Computed values

RPBE run on Ta self-diffusion along the Σ7 (321)[-111] symmetric tilt grain boundary in bcc Ta (remark: the same calculation in r2SCAN missed its lab check; metastable, as the host can rebuild around the defect) finished: formation energy of the Ta self-interstitial = 1.52 eV